First-principles data

Within HISS, the O_{C}–Sc_{Si} complex in 4H-SiC (hk configuration, C(h) and Si(k) sites, total magnetic moment 0 μ_B for q = +1 and 1 μ_B for q = 0) (remark: such values missed their lab check) is found to have a Franck-Condon photoionization energy for electron release from charge 0 of 2.14 eV and an E_em for hole capture at q = 0 (vertical, if radiative) of 1.54 eV.

the Σ9(221)[1-10] STGB in CsCl-type NiAl with Co substituted for Ni (number of solute atoms per unit GB area = 1.35 nm⁻²) was studied in GGA-PBEsol (remark: not checked against measurements; a lower structure may exist; the solute's site lies off the boundary plane), where its segregation energy relative to the equivalent site in bulk NiAl (negative if bound), most stable site equals 0.07 eV.

A Ga atom (bonded to 4 O at 1.85 to 1.92 Å) in amorphous In-Ga-Zn oxide (In:Ga:Zn = 1:3:2) (defect-free, quenched sample 8) was studied in r²SCAN (remark: such values missed their lab check; a learned potential made the glass), where its quadrupole interaction constant C_Q of the ⁷¹Ga nucleus equals -16.5 MHz and its η (EFG) equals 0.87.

the ZrSSe/SnS2 heterobilayer (ZrSSe on top, ordered Se-Zr-S from the bottom) under interlayer sliding from AbC AbC to AbC BcA stacking (stacking listed bottom to top, anions in uppercase, layers strained to a common in-plane lattice constant) was studied in rev-vdW-DF2 (remark: not checked against measurements), where its lattice parameter a equals 3.694 Å, its change in the electrostatic potential step (top vacuum minus bottom vacuum) equals 41.4 mV and its switchable 2D sheet polarization (half the size of the change in dipole per area normal to the plane) equals 0.183 pC/m.

Within RPBE on r2SCAN geometries, vacancy-mediated Mg diffusion in molybdenum carbide (Mo2C) [No. 60] (Mo-site substitution plus Mo vacancy, a < c < b cell convention, element-rich limits at the elemental phases or spontaneous vacancy onset, ignoring other compounds) (remark: the same calculation in r2SCAN missed its lab check; diffusion in real samples may be far faster) is found to have a Q with thermal equilibrium vacancies (Mo-rich limit) of 5.03 eV and a Q with thermal equilibrium vacancies (C-rich limit) of 4.76 eV.

The Ba_{Hf}–S_{O} complex in monoclinic HfO2 (charge-state-specific ground-state geometry) was studied in DD-r2SCAN (remark: not checked against measurements), where its lowest principal value of the elastic dipole tensor for q = +2, E_F = E_VBM (positive = expansive) equals 19.0 eV, its elastic dipole tensor, middle principal component, q = +2, E_F at VBM, positive if the defect expands the lattice equals 29.0 eV and its largest elastic dipole eigenvalue at charge +2, Fermi energy at the valence-band maximum (positive if the lattice expands) equals 39.6 eV.

the sublimation 1/2 Zn2(C7H14NS2)4(s) → ZnC14H28N2S4(g) (C7H14NS2 has SMILES CCCCN(CC)C(=S)[S-]) (molecular crystal, space group Pbca, 4 formula units per primitive cell, an ordered model of a disordered crystal) was studied in r2SCAN+rVV10//rev-vdW-DF2 (remark: the same calculation in rev-vdW-DF2 missed its lab check on differences between like compounds), where its E_sub (no ZPE or thermal corrections) equals 178.2 kJ mol⁻¹ and its approximate solid-to-gas enthalpy change at 298 K (static energy change − 2RT) equals 173.3 kJ mol⁻¹.

Within B2GP-PLYP-D3(BJ)//ωB97X-D3(BJ), the gas-phase dissociative electron attachment e⁻ + Ge(MeCp)2 → Ge(MeCp) + MeCp⁻ (remark: not checked against measurements) is found to have a thermochemical threshold at 0 K of 1.19 eV.

Within harmonic transition-state theory on optB88-vdW//rev-vdW-DF2, the reaction SiH3CH3* → SiH2CH3* + H* on Si-terminated TaSi2(10-12) precovered with 15.7 F per nm² (1.53 nm² cell) (remark: the same calculation in rev-vdW-DF2 missed its lab check on clean surfaces' barriers; the surface itself rearranges; the layer rearranges into a lower form than its reference; the layer has a lower arrangement that the search missed; counts from the reactant's rearranged layer; the search may have missed a lower arrangement of the layer; may include a further rebuilding of the surface) is found to have a log10 of the forward rate constant in s⁻¹ at 200 °C of 6.7, a log10 of the forward rate constant in s⁻¹ at 300 °C of 7.8 and a log10 of the forward rate constant in s⁻¹ at 400 °C of 8.5.

the surface reaction CH3OH(ads) + Cl(ads) → CH3O(ads) + HCl(ads) on Mo(110) bearing 5.3 preadsorbed Cl per nm² (surface cell area 1.12 nm²) was studied in harmonic transition-state theory on optB88-vdW//rev-vdW-DF2 (remark: the same calculation in rev-vdW-DF2 missed its lab check on clean surfaces' barriers; an adsorbed state may be short-lived; the layer rearranges into a higher form than its reference, and a lower one may exist), where its lg(k_rev/s⁻¹) at 300 °C, site-normalised, unit coverages equals 12.2.

Within RPBE on rescaled r2SCAN geometries, a Cl_{i} center in cobalt silicide (CoSi) [No. 198] (most stable site, Cl next to 2 Co and 2 Si, host Si displaced off the lattice sites, Cl taken from HCl with release of H2) (remark: not checked against measurements; the small cell strains the interstitial, raising its energy) is found to have a solution energy without ZPE correction of 9.31 eV and an impurity solution energy after r2SCAN zero-point correction of 9.34 eV.

MgZnO2 (Pmc2₁) with Ge replacing 3.12% of the Mg atoms, a dopant density of 6.6×10²⁰ cm⁻³ (ordered alloy phase, periodic dopants in the neutral charge state, undoped r2SCAN lattice vectors, spin-orbit effects omitted) was studied in TASK on r2SCAN geometries (remark: not checked against measurements), where its calculated second-lowest gap impurity band, mean position relative to the valence band maximum equals 1.61 eV, its calculated onset of the second-lowest impurity band in the band gap above the VBM equals 1.57 eV, its calculated highest energy of the second in-gap impurity band from the bottom above the top of the valence band equals 1.62 eV, its filling fraction of the second-lowest in-gap impurity band equals 100 %, its Ge projection of the second impurity band up from the bottom of the gap equals 30 % and its fraction on the neighbours of Ge of the second-lowest impurity band in the gap equals 56 %.

Within r²SCAN, Pd on Rh's site in RhAl [Pm-3m] (rich limits set by the pure elements or spontaneous vacancies, ignoring other compounds) (remark: not checked against measurements) is found to have a defect formation energy of dissolved Pd, Rh-rich chemical potentials, bulk Pd reference of 0.67 eV and a defect formation energy of dissolved Pd, Al-rich chemical potentials, bulk Pd reference of -1.11 eV.

A Se_{O} center in β-Ga2O3 (charge +1, spin 1/2, on the O site with 3 Ga at a mean 1.91 Å, about C1 symmetry, nucleus: O with 3 Ga at 1.85 to 1.93 Å, 3.26 Å from the atom with the most spin) was studied in PBEsol on HSE06 geometries (remark: this charge is never the stable one), where its isotropic hyperfine interaction with the oxygen-17 nucleus equals -13.8 MHz, its electron–nuclear dipolar coupling constant T for ¹⁷O (A∥ = A_iso + 2T) equals -5.81 MHz, its ¹⁷O quadrupole coupling constant equals 6.72 MHz and its N↑ − N↓ in the atom's Voronoi cell equals 0.040 electrons.

Within r²SCAN, an O atom (bonded to 2 In and 2 Ga at 1.97 to 2.22 Å) in amorphous mixed oxide of indium, gallium and zinc in the atomic proportions 2:3:1 (quenched, defect-free, sample ID 5) (remark: such values missed their lab check; a learned potential made the glass) is found to have a ¹⁷O QCC (C_Q) of 2.60 MHz and a η (EFG) of 0.54.

polar orthorhombic (Pca21) ZrO2 with N on 3.12% of the anion sites and F on 3.12% of the anion sites (stress-free, Zr32O60N2F2 cell, uniform polarization reversal through the tetragonal structure) was studied in r²SCAN (remark: the same calculation in r2SCAN+rVV10 missed its lab check; real films switch at far lower fields), where its ideal coercive field from the steepest point of the switching energy profile, forward equals 11.2 MV/cm and its backward intrinsic coercive field (maximum-slope estimate from the switching path) equals 10.3 MV/cm.

Within PBE0-D3(BJ)/SMD//B3LYP-D4, the aqueous cleavage of the Ge-Ge bond of GeH2-Ge on an edge of a ten-atom cage cut from germanium and capped with H, as on a (100) face (a cluster model of germanium) by water (3 additional explicit water molecules, pure water, direct pathway without an adduct) (remark: this method missed its lab check; no saddle was found, so a constrained structure stands in for it) is found to have a ΔG(TS1) vs. separated reactants (Ge-O forms, Ge-Ge breaks, H transfer, 25 °C) of 165.2 kJ mol⁻¹.

Within rev-vdW-DF2//r2SCAN+rVV10, the reaction Hf* + 4 F* + 3 Sn(acac)2(g) → Hf vacancy + HfF(acac)3(g) + 3 SnF(acac)(g) at a top Hf atom (originally bonded to 6 F) on HfOF2 in amorphous form (1.39 nm² surface cell) (remark: r2SCAN+rVV10 missed its lab check on which materials etch; one site of one small amorphous model) is found to have an overall ΔE per removed atom of 1.48 eV.

Within HSE, near-interface P vacancy in a pseudomorphic In0.5Ga0.5As/InP(001) heterostructure (2.3 Å deep in InP, measured from interface 1, 4-fold coordinated by In) (remark: one site in one model; one charge is only metastable; this method missed its lab check) is found to have a defect level above the In0.5Ga0.5As VBM for a change of charge from +1 to 0 with atoms frozen in the initial-state geometry of 1.10 eV, an ionic relaxation energy in charge state 0 after a vertical transition from charge state +1 of 0.44 eV, a defect level above the In0.5Ga0.5As VBM for a change of charge from 0 to +1 with atoms frozen in the initial-state geometry of 0.32 eV, an ionic relaxation energy in charge state +1 after a vertical transition from charge state 0 of 0.34 eV and a ΔQ between the relaxed geometries of charge states +1 and 0 of 8.9 amu^½ Å.

Within HSE06 on r2SCAN geometries, an O atom (bonded to 1 In, 1 Ga and 2 Zn at 1.98 to 2.15 Å) in amorphous mixed oxide of indium, gallium and zinc in the atomic proportions 2:1:3 (quenched, defect-free, sample ID 3) (remark: such values missed their lab check; a learned potential made the glass; the sign means little, as η is near 1) is found to have a ¹⁷O QCC (C_Q) of 2.55 MHz.

Within r2SCAN+rVV10, (001)-oriented polar orthorhombic HfO2 (space group Pca2_1) between short-circuited (110)-oriented molybdenum electrodes (8 cation planes thick, bcc Mo strained to fit the film, abrupt single-domain model, polarization counted from cubic fluorite, with 1/2 O added for each outermost cation at its top interface, polarized away from the top interface, at the interface that the polarization points toward) (remark: not checked against measurements) is found to have a distance along the interface normal from the film's last cations to the 1st electrode layer of 2.57 Å, a vertical buckling in the electrode's terminating layer at the interface of 0.39 Å, a Q_Bader/A of the electrode's nearer half of -0.30 e/nm², a Bader atomic charge averaged over the film's outermost O atoms of -1.26 e and a maximum vertical offset Δz of the film's O from its outermost cations (positive toward the electrode) of 0.84 Å.

Within PBE0-D3(BJ)//ωB97X-D3(BJ), the gas-phase dissociative ionization e⁻ + Al(OH)(Me-amd)2 → Al(OH)(Me-amd)⁺ + Me-amd + 2 e⁻ (Me-amd: N,N'-dimethylacetamidinato) (remark: not checked against measurements) is found to have a thermochemical threshold at 0 K of 9.80 eV.

Within r2SCAN+rVV10, a surface O atom (bonded to Al, and to Si of the adsorbate; level with the adsorbate-free surface's top heavy atom) beside the adsorbed product of the step O-H* + SiH3(NiPr2) → O-SiH3* + HNiPr2 on α-Al2O3(0001) after hydroxylation, with 5.1 OH/nm² in terminal and 5.1 OH/nm² in bridging positions (surface coverage 0.73 nm⁻²) (remark: the product may have lower forms) is found to have a d_O-Al of 1.70 Å and a length of the O-Si bond to the adsorbed species of 1.62 Å.

A Ga atom (bonded to 4 O; 3.10 Å from the defect) at interstitial H (charge +1; as a hydroxyl; nearest metals Zn at 2.4 Å, Zn at 2.5 Å, Zn at 2.5 Å, Ga at 3.0 Å and Zn at 3.0 Å) in a-Ga-Zn-O (cation ratio Ga:Zn = 1:1) was studied in HSE06 on r2SCAN geometries (remark: such values missed their lab check; a learned potential made the glass), where its quadrupole interaction constant C_Q of the ⁷¹Ga nucleus equals 13.5 MHz.

Rh [No. 225] (uniaxial tension along [111] superimposed on a constant hydrostatic pressure of 4 GPa, other stress components relaxed, stress and strain relative to the hydrostatic state) was studied in r²SCAN (remark: run without spin, though a magnetic state lies lower at the highest stress), where its minimum eigenvalue of the acoustic tensor at 5% tensile strain equals 97.3 GPa and its minimum eigenvalue of the acoustic tensor at 7.5% tensile strain equals 75.1 GPa.

Within r2SCAN+rVV10, the band of the O-H stretch of weakly hydrogen-bonded OH bonded to Ga and W (one mode per cell) at the reacting site after the step O-WF5* + H2O → O-WF4(OH)* + HF (earlier: WF6 binds at O-H and loses F as HF) on amorphous InGaZnO4 with 6.9 OH per nm² (1.2 nm² cell) (remark: one small patch, and a learned potential made the glass; the product may have lower forms) is found to have a mean internuclear distance r of the bonds taking part in the stretch of 0.970 Å, a bond-parallel Cartesian force constant k_∥ between the two bonded atoms of 45.7 eV/Å² and a H-bond contact distance between H and O of 2.27 Å.

Vacancy-mediated Nb diffusion in titanium nitride (Ti2N) [No. 136] (Ti-substitutional, in a pair with V_Ti, rich limits at Δμ_i = 0 or zero vacancy formation energy, whichever is reached first, without other compounds) was studied in PBEsol on r2SCAN geometries (remark: the same calculation in r2SCAN missed its lab check; diffusion in real samples may be far faster), where its Q with thermal equilibrium vacancies (Ti-rich limit) equals 6.76 eV and its Q with thermal equilibrium vacancies (N-rich limit) equals 4.55 eV.

W on Ga's site with added H near the interface of amorphous Al2O3 on β-Ga2O3(-201) (interface 1, 2.3 Å deep in β-Ga2O3) was studied in r²SCAN (remark: one site in one model; not checked against measurements), where its binding energy E_b referenced to an isolated H atom, positive for a bound state, with the defect charge unchanged at 0 equals 1.47 eV.

ZrO2 in the tetragonal P42/nmc structure with Sc replacing 12.5% of the cations, charge-balanced by vacancies on 3.12% of the O sites (epitaxial constraint: polar phase (111), biaxial strain -2%, orientation of lowest energy for this phase, 1 SQS, Zr28Sc4O62) was studied in GGA-PBEsol (remark: the same calculation in r2SCAN+rVV10 missed its lab check), where its energy relative to the antipolar Pbca film equals -31.9 meV per formula unit.

Within ωB97X-D3(BJ), the gas-phase insertion TS for WO2Cl2 + GeH2 → WO2(GeH2Cl)Cl (step 2 of the 2-step singlet mechanism) is found to have a tungsten–chlorine distance for the bond that the reaction cleaves of 3.20 Å, a Mayer bond order (MBO) of the W–Cl bond cleaved during the reaction of 0.13, a W-Ge bond distance (bond that forms during the reaction) of 2.56 Å, a MBO of the W–Ge bond that forms in the reaction of 0.86, a Ge-Cl bond distance (bond that forms during the reaction) of 2.19 Å and a MBO of the Ge–Cl bond that forms in the reaction of 0.94.

the reaction H2* → 2 H* on Al/Sc-terminated Al3Sc(111) precovered with 4.3 N(CH3)2 per nm² (1.16 nm² cell) was studied in optB88-vdW//rev-vdW-DF2 (remark: not checked against measurements), where its Δ_rE for separately adsorbed species equals -0.28 eV.

A Ga atom (bonded to 4 O at 1.83 to 1.87 Å) in amorphous mixed oxide of indium, gallium and zinc in the atomic proportions 3:2:1 (quenched, defect-free, sample ID 6) was studied in r²SCAN (remark: such values missed their lab check; a learned potential made the glass), where its quadrupole interaction constant C_Q of the ⁷¹Ga nucleus equals -12.5 MHz and its η (EFG) equals 0.48.